Calculated properties

Calculations on the Cs$_2$PbTe$_3$ (10$\bar{1}$) surface (space group C2/m, No. 12) with r2SCAN+rVV10 (remark: perhaps lowered by a distortion) yield a surface energy of 0.2 J/m2. Calculations on interstitial chlorine (Cl$_{\mathrm{i}}$) in B$_{18}$Ba$_2$Sr (space group P4/mmm, No. 123) with r2SCAN yield a binding energy of a single interstitial Cl atom of -4.37 eV, a relaxation volume Ω$_{rel}$ of an interstitial chlorine atom of 26.0 Å³ and a change in the cell's net magnetic moment due to a single chlorine interstitial of 0.00 μB. Calculations on a neutral selenium vacancy (V$_{\mathrm{Se}}$) in CdCs$_2$Se$_2$ (space group Ibam, No. 72) (Se-rich) with HSE06 yield a defect formation energy of 3.1 eV. Calculations on Au$_5$Sn$_7$ (space group C2/m, No. 12) with r2SCAN+rVV10 yield a formation energy of -0.1 eV atom⁻¹. With r2SCAN+U+rVV10, we obtain for RbFeMo$_2$O$_8$ (rubidium iron molybdate) (space group P$\bar{3}$, No. 147) a volume per atom of 16 Å³ per atom. Calculations on pyrochlore Hf$_2$O$_7$Sm$_2$ with HSE06 (remark: 4f moments left out) yield a total magnetic moment per atom of 0.0 μB/atom. With derived from a search for surface states (r2SCAN), we obtain for Zn2TiO4 (space group P4322) (remark: may differ on a face or cut of like energy) a semilocal E$_g$(surface)/E$_g$(bulk) of 90 %. With r2SCAN, we obtain for ThAu2Al2 (space group I4/mmm) a modulus of rigidity of 47 GPa and a modulus of elasticity in tension of 124 GPa. Calculations on the HLaO$_3$Si (11$\bar{2}$1) surface (space group P$\bar{6}$2c, No. 190) with r2SCAN (remark: perhaps lowered by a distortion) yield a surface energy of 1.2 J/m2. Calculations on BiAl(BO3)2 (space group C2) with r2SCAN+rVV10 yield a modulus of rigidity of 26 GPa and a modulus of elasticity in tension of 62 GPa. With r2SCAN, we obtain for Cu$_4$Li$_3$ (space group R3, No. 146) a formation energy of 0.0 eV atom⁻¹. With r2SCAN, we obtain for Cu$_{12}$Ga$_3$Mn (space group P4/mmm, No. 123) a maximum atomic magnetic moment μ$_{max}$ of 3.94 μB, a J$_s$ of 0.00 T, a magnitude of the spin polarization at the Fermi level of 0.00 % and a lowest energy among non-FM spin configurations, referenced to FM of -22 meV per magnetic atom. With DD-r2SCANH with spin-orbit coupling, we obtain for Cs2Mo4O13 (space group P-1) an offset of the lowest direct gap above the band gap computed with DD-r²SCANH of 0.01 eV. With r2SCAN, we obtain for the Ac$_4$AsTe$_3$ (201) surface (space group Cmmm, No. 65) a surface energy of 0.5 J/m2. Calculations on α-molybdenum disilicide with r2SCAN+rVV10 yield a modulus of rigidity of 199 GPa and a modulus of elasticity in tension of 460 GPa. As measured, it has a shear modulus of 166.5 GPa (tetragonal, about 96% dense, 6.041 g/cc) and a Young's modulus of 421.69 GPa (293 K). With r2SCAN, we obtain for AuO$_{48}$Pb$_{16}$Ti$_3$Zr$_{12}$ (space group P1, No. 1) a formation energy of -2.5 eV atom⁻¹.